Relaxed structures from a DFT study of Fe at the coincidence interface of Mo(110) with β-Si3N4(0001)

They can include metastable forms and reference structures, such as a clean host or a free molecule. Learned potentials proposed many of the starting structures, and made any amorphous part.

A periodic cell (FeMo89N64Si48, net moment 2.3 μB), relaxed in r2SCAN with the first 43 atoms held:
202
Lattice="0 7.7175 0 -13.6428 0 0 -1.589 -1.1952 25.0863" pbc="T T T"
Mo -8.42 0.877 0.298
Mo -11.044 1.123 0.42
Mo -5.679 1.087 0.377
Mo -12.134 3.573 0.398
Mo -6.43 3.648 0.365
Mo -1.152 3.65 0.389
Mo -9.145 3.692 0.401
Mo -12.894 6.326 0.419
Mo -1.97 6.362 0.403
Mo -0.095 1.065 0.539
Mo -3.803 3.901 0.468
Mo -4.747 6.328 0.488
Mo -2.956 1.171 0.599
Mo -10.226 6.048 0.669
Mo -7.429 6.262 0.733
N -11.529 1.501 22.033
N -2.222 1.028 22.066
N -6.637 1.457 22.091
Si -14.833 2.458 22.116
N -9.056 4.964 22.099
N -4.761 5.199 22.065
N -13.46 5.405 22.12
Si -10.848 -0.092 22.189
Si -8.401 1.648 22.213
Si -4.013 3.615 22.18
N -2.261 3.849 22.215
Si -1.586 5.47 22.223
Si -7.99 6.339 22.232
N -9.079 0.025 22.329
N -4.514 -0.034 23.431
Si -12.052 2.371 23.426
N -13.751 2.521 23.428
Si -2.784 0.249 23.51
Si -5.623 1.343 23.496
Si -12.49 5.491 23.542
Si -5.175 6.053 23.508
N -11.491 -0.788 23.635
N -8.998 2.539 23.582
N -4.45 2.666 23.573
N -11.335 4.028 23.596
Si -9.538 4.213 23.588
N -6.906 6.341 23.62
N -2.11 6.243 23.74
Mo -10.155 2.351 2.578
Mo -7.411 2.396 2.604
Mo -0.171 4.97 2.605
Mo -11.984 7.511 2.645
Mo -6.501 -0.112 2.724
Mo -12.905 2.388 2.702
Mo -4.704 2.435 2.678
Mo -1.973 2.44 2.659
Mo -11.081 4.905 2.686
Mo -8.313 4.92 2.747
Mo -5.596 4.962 2.725
Mo -2.884 5.006 2.68
Mo -9.25 7.543 2.687
Mo -1.073 7.532 2.674
Mo -3.81 7.551 2.683
Mo -13.807 1.107 4.893
Mo -11.074 1.093 4.903
Mo -8.357 1.101 4.889
Mo -5.608 1.111 4.893
Mo -2.881 1.11 4.912
Mo -11.99 3.655 4.893
Mo -9.255 3.654 4.894
Mo -6.515 3.666 4.916
Mo -3.78 3.681 4.911
Mo -1.07 3.691 4.914
Mo -12.892 6.243 4.891
Mo -10.174 6.241 4.903
Mo -7.435 6.246 4.923
Mo -4.706 6.247 4.921
Mo -1.973 6.254 4.913
Mo -11.993 -0.187 7.123
Mo -9.252 -0.185 7.12
Mo -6.516 -0.185 7.147
Mo -3.78 -0.177 7.143
Mo -1.07 -0.183 7.137
Mo -12.901 2.389 7.128
Mo -10.168 2.382 7.117
Mo -7.421 2.394 7.121
Mo -4.684 2.395 7.135
Mo -1.975 2.396 7.147
Mo -13.803 4.953 7.146
Mo -11.088 4.951 7.131
Mo -8.353 4.957 7.121
Mo -5.592 4.966 7.146
Mo -2.879 4.979 7.164
Mo -5.621 1.038 9.323
Mo -11.085 1.114 9.329
Mo -8.332 1.105 9.328
Mo -9.252 3.663 9.338
Mo -6.533 3.684 9.302
Mo -12.904 6.259 9.344
Mo -13.833 1.144 9.386
Mo -2.876 1.062 9.392
Mo -11.969 3.647 9.393
Mo -3.787 3.673 9.392
Mo -1.079 3.681 9.391
Mo -10.168 6.212 9.354
Mo -7.424 6.222 9.352
Mo -4.717 6.227 9.432
Mo -1.993 6.252 9.414
Mo -12.016 -0.176 11.445
Mo -9.196 -0.162 11.407
Mo -4.752 2.409 11.373
Mo -7.403 2.404 11.489
Mo -13.606 4.987 11.488
Fe -1.044 -0.176 11.586
Mo -6.49 -0.105 11.629
Mo -12.926 2.319 11.597
Mo -10.218 2.322 11.591
Mo -8.326 4.834 11.558
Mo -10.991 5.005 11.593
Mo -5.659 5.03 11.645
Mo -2.068 2.229 11.733
Mo -2.843 5.015 11.652
Mo -3.759 -0.076 11.76
N -2.347 0.662 13.134
N -11.567 1.42 13.35
N -2.376 3.629 13.33
Si -1.353 6.162 13.409
N -6.796 1.326 13.452
Si -4.121 3.528 13.496
N -9.124 4.978 13.521
N -4.667 5.197 13.5
Si -10.914 -0.289 13.562
Si -8.534 1.596 13.579
Si -14.317 3.383 13.583
Si -8.017 6.339 13.573
N -9.18 -0.04 13.658
N -13.677 5.04 13.772
N -4.598 0.022 14.72
Si -2.84 0.262 14.807
Si -5.706 1.404 14.833
N -11.368 3.866 14.83
Si -12.049 2.24 14.85
Si -9.615 4.079 14.9
Si -5.253 6.105 14.861
N -13.788 2.495 14.971
N -8.922 2.479 15.013
N -4.623 2.778 14.971
Si -12.447 5.231 14.999
N -7.011 6.272 14.987
N -2.012 6.459 14.973
N -11.458 6.668 15.017
N -2.327 1.097 16.281
N -11.597 1.409 16.332
N -6.632 1.432 16.345
Si -1.23 2.472 16.325
N -2.28 3.894 16.27
N -4.774 5.287 16.34
Si -10.863 -0.189 16.418
N -9.103 -0.005 16.399
Si -8.388 1.611 16.416
Si -4.047 3.678 16.352
N -9.117 4.903 16.375
N -13.433 5.304 16.437
Si -1.549 5.501 16.358
Si -8.043 6.298 16.408
N -4.567 0.022 17.736
Si -2.809 0.22 17.742
Si -5.617 1.439 17.77
Si -12.116 2.274 17.76
N -13.887 2.418 17.775
N -8.867 2.476 17.848
N -4.552 2.849 17.8
N -11.392 3.884 17.793
Si -9.626 4.069 17.817
Si -5.283 6.125 17.784
N -7.049 6.285 17.842
N -2.049 6.343 17.806
Si -12.436 5.305 17.854
N -11.372 6.712 17.866
N -2.288 1.036 19.201
N -11.606 1.444 19.208
N -6.599 1.467 19.227
Si -1.23 2.451 19.217
Si -4.034 3.676 19.25
N -2.274 3.872 19.233
N -4.795 5.268 19.223
Si -10.844 -0.147 19.29
N -9.084 0.027 19.319
Si -8.364 1.636 19.291
N -9.103 4.912 19.254
N -13.435 5.35 19.282
Si -1.565 5.487 19.269
Si -8.038 6.32 19.295
Si -2.8 0.192 20.647
Si -12.103 2.323 20.624
N -13.869 2.451 20.64
N -11.361 -0.961 20.745
N -4.562 0.005 20.676
Si -5.607 1.43 20.662
N -8.863 2.485 20.729
N -4.522 2.816 20.689
N -11.384 3.934 20.713
Si -9.606 4.089 20.704
Si -12.43 5.354 20.706
Si -5.28 6.107 20.67
N -7.038 6.312 20.73
N -2.074 6.307 20.728

A periodic cell (FeMo89N64Si48, net moment 2.8 μB), relaxed in r2SCAN with the first 43 atoms held:
202
Lattice="0 7.7175 0 -13.6428 0 0 -1.589 -1.1952 25.0863" pbc="T T T"
Mo -8.42 0.877 0.298
Mo -11.044 1.123 0.42
Mo -5.679 1.087 0.377
Mo -12.134 3.573 0.398
Mo -6.43 3.648 0.365
Mo -1.152 3.65 0.389
Mo -9.145 3.692 0.401
Mo -12.894 6.326 0.419
Mo -1.97 6.362 0.403
Mo -0.095 1.065 0.539
Mo -3.803 3.901 0.468
Mo -4.747 6.328 0.488
Mo -2.956 1.171 0.599
Mo -10.226 6.048 0.669
Mo -7.429 6.262 0.733
N -11.529 1.501 22.033
N -2.222 1.028 22.066
N -6.637 1.457 22.091
Si -14.833 2.458 22.116
N -9.056 4.964 22.099
N -4.761 5.199 22.065
N -13.46 5.405 22.12
Si -10.848 -0.092 22.189
Si -8.401 1.648 22.213
Si -4.013 3.615 22.18
N -2.261 3.849 22.215
Si -1.586 5.47 22.223
Si -7.99 6.339 22.232
N -9.079 0.025 22.329
N -4.514 -0.034 23.431
Si -12.052 2.371 23.426
N -13.751 2.521 23.428
Si -2.784 0.249 23.51
Si -5.623 1.343 23.496
Si -12.49 5.491 23.542
Si -5.175 6.053 23.508
N -11.491 -0.788 23.635
N -8.998 2.539 23.582
N -4.45 2.666 23.573
N -11.335 4.028 23.596
Si -9.538 4.213 23.588
N -6.906 6.341 23.62
N -2.11 6.243 23.74
Mo -10.16 2.356 2.581
Mo -7.414 2.401 2.604
Mo -0.173 4.974 2.607
Mo -11.986 7.515 2.648
Mo -6.506 -0.107 2.721
Mo -12.908 2.392 2.701
Mo -4.706 2.439 2.676
Mo -1.975 2.444 2.661
Mo -11.084 4.911 2.688
Mo -8.319 4.924 2.748
Mo -5.598 4.967 2.726
Mo -2.886 5.01 2.68
Mo -9.253 7.548 2.685
Mo -1.074 7.536 2.674
Mo -3.811 7.555 2.682
Mo -13.81 1.114 4.9
Mo -11.079 1.101 4.902
Mo -8.366 1.109 4.889
Mo -5.613 1.119 4.892
Mo -2.886 1.116 4.91
Mo -11.999 3.665 4.9
Mo -9.262 3.662 4.896
Mo -6.523 3.675 4.912
Mo -3.783 3.691 4.913
Mo -1.071 3.697 4.915
Mo -12.898 6.25 4.899
Mo -10.182 6.248 4.908
Mo -7.441 6.254 4.923
Mo -4.712 6.253 4.918
Mo -1.977 6.262 4.915
Mo -11.998 -0.177 7.128
Mo -9.264 -0.175 7.122
Mo -6.529 -0.173 7.139
Mo -3.783 -0.171 7.148
Mo -1.076 -0.163 7.14
Mo -12.904 2.403 7.14
Mo -10.183 2.395 7.124
Mo -7.432 2.404 7.12
Mo -4.699 2.406 7.123
Mo -1.986 2.412 7.142
Mo -11.09 4.959 7.136
Mo -8.363 4.969 7.122
Mo -5.601 4.977 7.142
Mo -13.815 4.968 7.161
Mo -2.886 4.988 7.159
Mo -5.634 1.05 9.316
Mo -11.093 1.125 9.338
Mo -8.344 1.123 9.32
Mo -9.266 3.672 9.343
Mo -6.54 3.696 9.296
Mo -7.437 6.233 9.349
Mo -2.913 1.091 9.366
Mo -13.843 1.161 9.371
Mo -12 3.689 9.438
Mo -3.795 3.695 9.393
Mo -1.09 3.697 9.417
Mo -10.178 6.223 9.369
Mo -4.743 6.248 9.42
Mo -12.898 6.258 9.354
Mo -2.004 6.255 9.439
Mo -9.198 -0.138 11.406
Mo -4.764 2.42 11.38
Mo -12.049 -0.169 11.483
Mo -1.077 -0.165 11.546
Mo -7.407 2.424 11.488
Mo -8.321 4.844 11.54
Fe -13.583 5.003 11.493
Mo -6.5 -0.099 11.62
Mo -12.91 2.328 11.58
Mo -10.207 2.33 11.597
Mo -5.65 5.04 11.643
Mo -2.892 5.019 11.647
Mo -10.928 5.054 11.649
Mo -2.097 2.293 11.716
Mo -3.805 -0.063 11.766
N -2.352 0.687 13.125
N -2.317 3.681 13.334
N -6.773 1.327 13.441
N -11.547 1.401 13.356
Si -1.268 6.096 13.444
Si -4.069 3.522 13.496
N -9.165 4.989 13.508
N -4.638 5.184 13.496
Si -10.892 -0.307 13.578
Si -8.513 1.59 13.576
Si -14.258 3.351 13.559
Si -8.012 6.322 13.564
N -9.16 -0.045 13.658
N -13.6 4.988 13.749
N -4.581 0.007 14.702
Si -2.815 0.239 14.79
Si -5.681 1.397 14.824
N -11.347 3.836 14.847
Si -12.035 2.215 14.855
Si -9.603 4.067 14.898
Si -5.239 6.09 14.852
N -13.774 2.467 14.968
N -8.896 2.474 15.008
N -4.589 2.766 14.964
Si -12.418 5.203 15.007
N -7.002 6.25 14.977
N -1.993 6.427 14.97
N -11.438 6.648 15.031
N -2.312 1.075 16.271
N -11.582 1.392 16.34
N -6.612 1.424 16.335
Si -1.217 2.453 16.319
N -2.265 3.877 16.276
N -4.763 5.276 16.336
Si -10.846 -0.203 16.427
N -9.086 -0.013 16.398
Si -8.37 1.603 16.412
Si -4.031 3.667 16.351
N -9.105 4.894 16.371
N -13.419 5.288 16.437
Si -1.535 5.483 16.364
Si -8.029 6.287 16.403
N -4.557 0.012 17.731
Si -2.798 0.208 17.736
Si -5.605 1.43 17.767
Si -12.106 2.263 17.761
N -13.878 2.405 17.774
N -8.853 2.468 17.843
N -4.542 2.84 17.799
N -11.382 3.873 17.796
Si -9.616 4.061 17.813
Si -5.273 6.116 17.779
N -7.039 6.277 17.839
N -2.039 6.331 17.806
Si -12.426 5.294 17.857
N -11.359 6.7 17.872
N -2.282 1.028 19.196
N -11.6 1.437 19.212
N -6.592 1.461 19.223
Si -1.224 2.443 19.214
Si -4.027 3.67 19.25
N -2.268 3.865 19.235
N -4.789 5.262 19.223
Si -10.837 -0.154 19.293
N -9.077 0.022 19.319
Si -8.356 1.631 19.289
N -9.095 4.906 19.251
N -13.429 5.343 19.283
Si -1.559 5.48 19.271
Si -8.031 6.315 19.291
Si -2.796 0.19 20.644
Si -12.101 2.32 20.623
N -13.866 2.448 20.64
N -11.357 -0.965 20.748
N -4.559 0.003 20.675
Si -5.604 1.427 20.662
N -8.859 2.482 20.726
N -4.519 2.813 20.69
N -11.38 3.931 20.714
Si -9.602 4.087 20.702
Si -12.427 5.351 20.708
Si -5.277 6.104 20.668
N -7.035 6.309 20.73
N -2.071 6.304 20.727

A periodic cell (FeMo89N64Si48, net moment 3 μB), relaxed in r2SCAN with the first 43 atoms held:
202
Lattice="0 7.7175 0 -13.6428 0 0 -1.589 -1.1952 25.0863" pbc="T T T"
Mo -8.42 0.877 0.298
Mo -11.044 1.123 0.42
Mo -5.679 1.087 0.377
Mo -12.134 3.573 0.398
Mo -6.43 3.648 0.365
Mo -1.152 3.65 0.389
Mo -9.145 3.692 0.401
Mo -12.894 6.326 0.419
Mo -1.97 6.362 0.403
Mo -0.095 1.065 0.539
Mo -3.803 3.901 0.468
Mo -4.747 6.328 0.488
Mo -2.956 1.171 0.599
Mo -10.226 6.048 0.669
Mo -7.429 6.262 0.733
N -11.529 1.501 22.033
N -2.222 1.028 22.066
N -6.637 1.457 22.091
Si -14.833 2.458 22.116
N -9.056 4.964 22.099
N -4.761 5.199 22.065
N -13.46 5.405 22.12
Si -10.848 -0.092 22.189
Si -8.401 1.648 22.213
Si -4.013 3.615 22.18
N -2.261 3.849 22.215
Si -1.586 5.47 22.223
Si -7.99 6.339 22.232
N -9.079 0.025 22.329
N -4.514 -0.034 23.431
Si -12.052 2.371 23.426
N -13.751 2.521 23.428
Si -2.784 0.249 23.51
Si -5.623 1.343 23.496
Si -12.49 5.491 23.542
Si -5.175 6.053 23.508
N -11.491 -0.788 23.635
N -8.998 2.539 23.582
N -4.45 2.666 23.573
N -11.335 4.028 23.596
Si -9.538 4.213 23.588
N -6.906 6.341 23.62
N -2.11 6.243 23.74
Mo -10.161 2.356 2.577
Mo -7.416 2.398 2.605
Mo -0.176 4.974 2.602
Mo -11.989 7.514 2.643
Mo -6.505 -0.108 2.719
Mo -12.909 2.39 2.698
Mo -4.709 2.438 2.676
Mo -1.98 2.446 2.657
Mo -11.085 4.908 2.683
Mo -8.317 4.922 2.746
Mo -5.6 4.965 2.726
Mo -2.889 5.01 2.679
Mo -9.253 7.545 2.682
Mo -1.078 7.536 2.672
Mo -3.816 7.555 2.68
Mo -13.819 1.114 4.885
Mo -11.08 1.097 4.897
Mo -8.362 1.109 4.882
Mo -5.616 1.119 4.892
Mo -2.894 1.116 4.91
Mo -12.001 3.662 4.893
Mo -9.263 3.661 4.889
Mo -6.524 3.672 4.912
Mo -3.792 3.691 4.913
Mo -1.079 3.696 4.906
Mo -12.903 6.248 4.886
Mo -10.181 6.249 4.899
Mo -7.444 6.254 4.923
Mo -4.718 6.254 4.919
Mo -1.985 6.261 4.907
Mo -12.011 -0.171 7.11
Mo -9.266 -0.179 7.118
Mo -6.533 -0.178 7.147
Mo -3.797 -0.171 7.143
Mo -1.084 -0.171 7.135
Mo -12.913 2.4 7.119
Mo -10.172 2.386 7.109
Mo -7.441 2.401 7.124
Mo -4.71 2.404 7.13
Mo -1.996 2.409 7.137
Mo -13.822 4.969 7.14
Mo -11.092 4.96 7.114
Mo -8.36 4.959 7.109
Mo -5.61 4.974 7.148
Mo -2.897 4.986 7.158
Mo -11.102 1.12 9.321
Mo -8.351 1.11 9.336
Mo -5.642 1.052 9.32
Mo -6.56 3.695 9.306
Mo -12.89 6.246 9.326
Mo -10.165 6.239 9.302
Mo -2.917 1.089 9.371
Mo -13.853 1.161 9.358
Mo -11.981 3.651 9.364
Mo -9.285 3.678 9.353
Mo -3.807 3.697 9.396
Mo -1.1 3.701 9.388
Mo -7.453 6.23 9.352
Mo -4.75 6.24 9.441
Mo -2.019 6.273 9.42
Mo -9.239 -0.185 11.42
Mo -4.777 2.426 11.375
Mo -1.048 -0.17 11.536
Mo -12.025 -0.138 11.453
Mo -7.433 2.411 11.497
Mo -13.644 4.988 11.467
Fe -11.048 5.013 11.485
Mo -6.512 -0.091 11.627
Mo -10.197 2.307 11.587
Mo -12.9 2.384 11.565
Mo -8.358 4.824 11.598
Mo -5.701 5.049 11.646
Mo -2.101 2.269 11.727
Mo -2.876 5.007 11.665
Mo -3.806 -0.069 11.774
N -2.339 0.676 13.135
N -11.553 1.413 13.348
N -2.356 3.648 13.36
N -6.794 1.327 13.451
Si -4.104 3.518 13.498
N -4.659 5.188 13.492
Si -1.338 6.1 13.463
Si -10.903 -0.288 13.565
Si -8.535 1.581 13.589
Si -14.294 3.359 13.58
N -8.976 4.931 13.564
Si -7.966 6.344 13.593
N -9.163 -0.063 13.669
N -13.649 5.006 13.774
N -4.578 0.023 14.702
Si -2.821 0.258 14.803
Si -5.696 1.4 14.832
N -11.334 3.854 14.834
Si -12.026 2.231 14.851
Si -9.58 4.067 14.913
Si -5.225 6.103 14.863
N -13.768 2.475 14.97
N -8.917 2.456 15.025
N -4.612 2.773 14.974
Si -12.422 5.209 14.998
N -6.972 6.296 15.012
N -2.021 6.438 14.995
N -11.436 6.649 15.012
N -2.311 1.087 16.28
N -11.582 1.395 16.333
N -6.618 1.427 16.346
Si -1.212 2.461 16.325
N -2.263 3.881 16.28
N -4.751 5.283 16.343
Si -10.847 -0.203 16.418
N -9.087 -0.018 16.407
Si -8.376 1.598 16.424
Si -4.032 3.67 16.355
N -9.092 4.893 16.385
N -13.418 5.294 16.436
Si -1.537 5.488 16.374
Si -8.021 6.292 16.418
N -4.555 0.017 17.734
Si -2.796 0.214 17.741
Si -5.606 1.435 17.771
Si -12.102 2.264 17.759
N -13.874 2.409 17.777
N -4.542 2.844 17.803
N -11.379 3.875 17.795
Si -9.613 4.061 17.821
Si -5.268 6.12 17.786
N -2.036 6.337 17.814
N -8.857 2.467 17.853
Si -12.425 5.295 17.855
N -7.033 6.28 17.852
N -11.36 6.702 17.866
N -2.28 1.032 19.2
N -11.599 1.437 19.211
N -6.592 1.463 19.227
Si -1.221 2.446 19.216
N -2.265 3.868 19.237
N -4.784 5.265 19.227
Si -10.836 -0.154 19.291
N -9.076 0.021 19.323
Si -8.356 1.63 19.294
Si -4.025 3.672 19.252
N -9.094 4.907 19.257
N -13.427 5.344 19.282
Si -1.556 5.482 19.274
Si -8.029 6.315 19.299
Si -2.796 0.191 20.646
Si -12.1 2.32 20.623
N -13.865 2.448 20.642
N -11.357 -0.964 20.746
N -4.557 0.004 20.676
Si -5.603 1.428 20.664
N -8.86 2.482 20.729
N -4.518 2.813 20.691
N -11.38 3.931 20.714
Si -9.603 4.086 20.705
Si -12.426 5.351 20.708
Si -5.275 6.105 20.67
N -7.033 6.31 20.734
N -2.07 6.306 20.729

A periodic cell (FeMo89N64Si48, net moment 2.5 μB), relaxed in r2SCAN with the first 43 atoms held:
202
Lattice="0 7.7175 0 -13.6428 0 0 -1.589 -1.1952 25.0863" pbc="T T T"
Mo -8.42 0.877 0.298
Mo -11.044 1.123 0.42
Mo -5.679 1.087 0.377
Mo -12.134 3.573 0.398
Mo -6.43 3.648 0.365
Mo -1.152 3.65 0.389
Mo -9.145 3.692 0.401
Mo -12.894 6.326 0.419
Mo -1.97 6.362 0.403
Mo -0.095 1.065 0.539
Mo -3.803 3.901 0.468
Mo -4.747 6.328 0.488
Mo -2.956 1.171 0.599
Mo -10.226 6.048 0.669
Mo -7.429 6.262 0.733
N -11.529 1.501 22.033
N -2.222 1.028 22.066
N -6.637 1.457 22.091
Si -14.833 2.458 22.116
N -9.056 4.964 22.099
N -4.761 5.199 22.065
N -13.46 5.405 22.12
Si -10.848 -0.092 22.189
Si -8.401 1.648 22.213
Si -4.013 3.615 22.18
N -2.261 3.849 22.215
Si -1.586 5.47 22.223
Si -7.99 6.339 22.232
N -9.079 0.025 22.329
N -4.514 -0.034 23.431
Si -12.052 2.371 23.426
N -13.751 2.521 23.428
Si -2.784 0.249 23.51
Si -5.623 1.343 23.496
Si -12.49 5.491 23.542
Si -5.175 6.053 23.508
N -11.491 -0.788 23.635
N -8.998 2.539 23.582
N -4.45 2.666 23.573
N -11.335 4.028 23.596
Si -9.538 4.213 23.588
N -6.906 6.341 23.62
N -2.11 6.243 23.74
Mo -10.154 2.358 2.579
Mo -7.408 2.402 2.604
Mo -0.168 4.976 2.606
Mo -11.983 7.517 2.646
Mo -6.498 -0.105 2.72
Mo -12.902 2.393 2.7
Mo -4.7 2.439 2.677
Mo -1.97 2.446 2.66
Mo -11.078 4.91 2.686
Mo -8.311 4.925 2.747
Mo -5.591 4.968 2.726
Mo -2.88 5.011 2.679
Mo -9.247 7.549 2.684
Mo -1.07 7.537 2.674
Mo -3.806 7.556 2.683
Mo -13.802 1.117 4.894
Mo -11.07 1.104 4.902
Mo -8.351 1.112 4.886
Mo -5.601 1.122 4.894
Mo -2.876 1.12 4.913
Mo -11.989 3.669 4.897
Mo -9.249 3.666 4.892
Mo -6.509 3.676 4.915
Mo -3.773 3.695 4.913
Mo -1.063 3.7 4.912
Mo -12.888 6.252 4.893
Mo -10.169 6.252 4.902
Mo -7.429 6.258 4.921
Mo -4.701 6.257 4.918
Mo -1.967 6.265 4.914
Mo -11.99 -0.172 7.127
Mo -9.243 -0.169 7.115
Mo -6.509 -0.167 7.142
Mo -3.771 -0.168 7.143
Mo -1.064 -0.162 7.142
Mo -12.897 2.408 7.135
Mo -10.157 2.396 7.109
Mo -7.414 2.412 7.12
Mo -4.679 2.409 7.131
Mo -1.97 2.416 7.147
Mo -11.076 4.967 7.127
Mo -8.343 4.974 7.119
Mo -5.581 4.982 7.147
Mo -13.801 4.974 7.154
Mo -2.869 4.991 7.162
Mo -11.071 1.131 9.323
Mo -8.322 1.127 9.321
Mo -5.617 1.06 9.318
Mo -9.243 3.68 9.336
Mo -6.522 3.701 9.303
Mo -12.878 6.264 9.344
Mo -2.895 1.099 9.393
Mo -13.829 1.179 9.378
Mo -11.948 3.673 9.381
Mo -3.768 3.703 9.397
Mo -1.067 3.705 9.428
Mo -10.157 6.237 9.352
Mo -7.415 6.239 9.352
Mo -4.717 6.253 9.419
Mo -1.98 6.279 9.432
Mo -9.18 -0.141 11.401
Mo -4.754 2.412 11.366
Mo -12.02 -0.117 11.477
Mo -7.4 2.42 11.496
Mo -13.571 4.989 11.52
Mo -6.475 -0.091 11.624
Mo -1.059 -0.122 11.576
Mo -12.862 2.386 11.566
Mo -10.176 2.352 11.588
Mo -8.303 4.841 11.551
Mo -5.637 5.046 11.648
Mo -10.951 5.054 11.609
Mo -3.78 -0.059 11.725
Mo -2.867 5.008 11.651
Fe -2.129 2.234 11.777
N -2.379 0.644 13.124
N -11.552 1.401 13.338
N -2.364 3.617 13.274
N -6.79 1.324 13.45
Si -14.306 3.311 13.524
Si -4.112 3.504 13.502
N -9.162 4.981 13.512
N -4.669 5.161 13.521
Si -1.365 6.078 13.463
Si -10.896 -0.316 13.574
Si -8.528 1.59 13.582
Si -8.023 6.323 13.572
N -9.169 -0.046 13.66
N -13.684 4.985 13.788
N -4.613 0 14.729
Si -2.858 0.244 14.799
Si -5.707 1.386 14.837
Si -12.06 2.212 14.838
N -11.377 3.839 14.838
N -13.803 2.444 14.945
Si -9.627 4.067 14.899
Si -5.259 6.081 14.865
N -8.919 2.473 15.013
N -4.612 2.75 14.976
Si -12.455 5.201 15.006
N -7.02 6.25 14.986
N -2.043 6.431 14.992
N -11.462 6.645 15.022
N -2.335 1.076 16.275
N -11.602 1.393 16.328
N -6.636 1.421 16.347
Si -1.234 2.447 16.31
N -2.283 3.873 16.264
N -4.782 5.266 16.346
Si -10.869 -0.204 16.42
N -9.108 -0.015 16.399
Si -8.393 1.602 16.418
Si -4.05 3.66 16.355
N -9.127 4.894 16.373
N -13.441 5.289 16.444
Si -1.559 5.479 16.372
Si -8.05 6.286 16.407
N -4.572 0.008 17.739
Si -2.814 0.207 17.74
Si -5.62 1.427 17.772
Si -12.121 2.263 17.754
N -13.892 2.404 17.765
N -8.871 2.468 17.849
N -4.554 2.835 17.805
N -11.397 3.873 17.794
Si -9.632 4.06 17.817
Si -5.288 6.112 17.785
N -7.054 6.275 17.841
N -2.055 6.329 17.814
Si -12.441 5.294 17.858
N -11.376 6.701 17.869
N -2.29 1.027 19.197
N -11.61 1.437 19.206
N -6.602 1.46 19.229
Si -1.232 2.442 19.21
N -2.276 3.864 19.233
N -4.799 5.259 19.226
Si -10.847 -0.153 19.29
N -9.087 0.021 19.319
Si -8.366 1.631 19.292
Si -4.036 3.667 19.251
N -9.107 4.907 19.252
N -13.438 5.342 19.286
Si -1.568 5.478 19.274
Si -8.042 6.314 19.294
Si -2.801 0.19 20.647
Si -12.105 2.319 20.621
N -13.871 2.447 20.637
N -11.362 -0.964 20.747
N -4.563 0.002 20.677
Si -5.608 1.426 20.663
N -8.864 2.482 20.729
N -4.523 2.811 20.692
N -11.385 3.93 20.714
Si -9.607 4.087 20.705
Si -12.43 5.351 20.707
Si -5.281 6.103 20.669
N -7.04 6.309 20.73
N -2.076 6.304 20.73
